## Al1 Si2 Y2 in C2/m, #12, V_Al⁰ defect, 35-atom supercell at +1.5% (001) epitaxial strain
DFT-PBEsol results
average DOS within approximately ±0.4 eV of the Fermi level: 0.513 states/eV per atom

## WTiMo2Te8 in P3m1, neutral Ti-on-Mo antisite (site 1 of 2), 36-atom cell
rev-vdW-DF2 results
average DOS within approximately ±0.4 eV of the Fermi level: 0.461 states/eV per atom

## As3 Nb4 P1 in Cm, #8, Sb_P defect, substitution level 1/6
rev-vdW-DF2 results
average DOS within approximately ±0.4 eV of the Fermi level: 0.291 states/eV per atom

## hexagonal palladium monotelluride
DFT-PBE results
average DOS within approximately ±0.4 eV of the Fermi level: 0.513 states/eV per atom

## C5 W1 Zr4 in R-3m, #166
DFT-r2SCAN results
average DOS within approximately ±0.4 eV of the Fermi level: 0.216 states/eV per atom

## C1 Hf1 N2 Ti2 in Immm, #71
DFT (LDA) results
average DOS within approximately ±0.4 eV of the Fermi level: 0.335 states/eV per atom

## Hf1 N2 Zr1 in P-6m2, #187, O_N defect, substitution level 1/18
DFT-PBE results
average DOS within approximately ±0.4 eV of the Fermi level: 0.266 states/eV per atom

## Cd1 Pb1 Te2 in R-3m, #166, Cd_Pb⁰ defect, 28-atom supercell
DFT-PBE results
remark: doubtful
average DOS within approximately ±0.4 eV of the Fermi level: 0.144 states/eV per atom

## Al1 Cu1 in P-6m2, #187
DFT-r2SCAN results
average DOS within approximately ±0.4 eV of the Fermi level: 0.231 states/eV per atom

## Al1 La1 Ni4 in P-6m2, #187, Sn_Al defect, substitution level 1/6
DFT-r2SCAN results
average DOS within approximately ±0.4 eV of the Fermi level: 0.632 states/eV per atom

## As1 Ni1 Rh1 in P4/nmm, #129
DFT-PBEsol results
average DOS within approximately ±0.4 eV of the Fermi level: 0.257 states/eV per atom

## HfTiV2O8 in C222
DFT-PBE results
average DOS within approximately ±0.4 eV of the Fermi level: 0.421 states/eV per atom
spin polarization near the Fermi level: 95.54 %
largest local magnetic moment (spin contribution): 1.149 μ_B

## Pd1 Pt1 Te2 in R3m, #160, Pd_Pt⁰ defect, 28-atom supercell
rev-vdW-DF2 results
average DOS within approximately ±0.4 eV of the Fermi level: 0.493 states/eV per atom

## Hf1 Se4 Sn1, sheet
MS2 results
average DOS within approximately ±0.4 eV of the Fermi level: 0.157 states/eV per atom

## As8 Pd1 Pt3 in R-3, #148
DFT-r2SCAN results
average DOS within approximately ±0.4 eV of the Fermi level: 0.087 states/eV per atom
enthalpy of mixing ΔH_mix from the Pa-3 end members PtAs2 and PdAs2: 0.750 meV atom⁻¹

## Hf2 N5 Ti2 Zr1 in C2/m, #12, V_N⁰ defect (next to 3 Hf, 2 Ti and 1 Zr), 30-atom supercell
DFT-PBEsol results
average DOS within approximately ±0.4 eV of the Fermi level: 0.403 states/eV per atom

## In1 Mg2 Zn1 in Imm2, #44
DFT-PBEsol results
average DOS within approximately ±0.4 eV of the Fermi level: 0.356 states/eV per atom

## C4 Nb1 Ta3 in Cmmm, #65, Pb_Ta defect (site 2 of 2), substitution level 1/12
DFT-r2SCAN results
average DOS within approximately ±0.4 eV of the Fermi level: 0.319 states/eV per atom

## RuB2 (ruthenium diboride) in Pmmn, #59, Ni_Ru defect, substitution level 1/8
revTPSS results
average DOS within approximately ±0.4 eV of the Fermi level: 0.298 states/eV per atom

## Mo1 N2 Ti1 in P-6m2, #187, Sb_Mo defect, x_Sb = 25%
DFT-r2SCAN results
average DOS within approximately ±0.4 eV of the Fermi level: 0.380 states/eV per atom

## MoSiC2 in P63mc, As substituting for C (next to 3 Mo and 1 Si), 1 in 16
DFT-r2SCAN results
remark: doubtful: the average over energy may be far from the value at the Fermi level itself, and can even change the other way
average DOS within approximately ±0.4 eV of the Fermi level: 0.400 states/eV per atom

## Co3 S1 Se1 Si2 in R3m, #160, Co_Si⁰ defect (8-fold site), 28-atom supercell
DFT-PBEsol results
average DOS within approximately ±0.4 eV of the Fermi level: 0.621 states/eV per atom
spin polarization near the Fermi level: -4.00 %
total spin magnetic moment of the cell: 2.574 μ_B
largest local magnetic moment (spin contribution): 1.348 μ_B

## Hf2Zr2N3 in R3m, neutral N vacancy (next to 3 Hf and 3 Zr), 28-atom cell
rSCAN results
remark: doubtful
average DOS within approximately ±0.4 eV of the Fermi level: 0.448 states/eV per atom

## PtNiGe in Pmmn
DFT-PBEsol results
average DOS within approximately ±0.4 eV of the Fermi level: 0.482 states/eV per atom

## HfRhGe in P-62m
DFT-PBE results
average DOS within approximately ±0.4 eV of the Fermi level: 0.608 states/eV per atom

## LuNi2 Laves phase in Fd-3m
DFT-PBE results
average DOS within approximately ±0.4 eV of the Fermi level: 0.751 states/eV per atom

## Ba2TiTaO6 in P4/mmm, neutral Ta interstitial, 30-atom cell
DFT-PBE results
average DOS within approximately ±0.4 eV of the Fermi level: 0.289 states/eV per atom

## C3 Si12 Sn1 in I-4m2, #119
DFT-PBE results
average DOS within approximately ±0.4 eV of the Fermi level: 0.208 states/eV per atom

## Al1 C1 Ti3 in Pm-3m, #221
optB88-vdW results
average DOS within approximately ±0.4 eV of the Fermi level: 0.717 states/eV per atom

## Ge1 Si1 Sn2 in P3m1, #156
DFT-PBE results
average DOS within approximately ±0.4 eV of the Fermi level: 0.138 states/eV per atom

## Nb1 S2 Te2 W1 in P3m1, #156, Ta_Nb defect, x_Ta = 25%
PBE+D3(BJ) results
remark: doubtful: the cells may differ in a second way, such as a distortion that only some of them made, so their differences needn't come from the stated change
average DOS within approximately ±0.4 eV of the Fermi level: 0.427 states/eV per atom

## C3 Ge1 Si3 Sn1 in Cm, #8, V_Ge⁰ defect, 32-atom supercell
DFT-PBEsol results
remark: doubtful: the average over energy may be far from the value at the Fermi level itself, and can even change the other way
average DOS within approximately ±0.4 eV of the Fermi level: 0.118 states/eV per atom